First-principles data

terbium rhenium carbide (Tb2ReC2) in Pnma / r2SCAN / imaginary dielectric function ε2 (interband only) at 3 eV 11 / imaginary dielectric function ε2 (interband only) at 5 eV 7.2
Ca3Zn8Ga3 intermetallic in Immm / r2SCAN / imaginary dielectric function ε2 (interband only) at 0.5 eV 79 / imaginary dielectric function ε2 (interband only) at 0.75 eV 84 / imaginary dielectric function ε2 (interband only) at 1 eV 60 / imaginary dielectric function ε2 (interband only) at 1.25 eV 37 / imaginary dielectric function ε2 (interband only) at 1.5 eV 34 / imaginary dielectric function ε2 (interband only) at 2 eV 24
RuIrZnGe in F-43m / r2SCAN / imaginary dielectric function ε2 (interband only) at 3 eV 13 / imaginary dielectric function ε2 (interband only) at 5 eV 7.6
Pd8AgGa2 intermetallic in C2/m / r2SCAN / imaginary dielectric function ε2 (interband only) at 0.5 eV 61 / imaginary dielectric function ε2 (interband only) at 0.75 eV 47 / imaginary dielectric function ε2 (interband only) at 1 eV 44 / imaginary dielectric function ε2 (interband only) at 1.25 eV 33 / imaginary dielectric function ε2 (interband only) at 1.5 eV 26 / imaginary dielectric function ε2 (interband only) at 2 eV 17